Simulation summary

When the (110) surface of InIrZrMg (F-43m) (film 9.3 angstroms in thickness) is calculated with optB86b-vdW (remark: doubtful: it includes the strain energy of another functional's geometry), the surface formation energy is 1.67 J m⁻².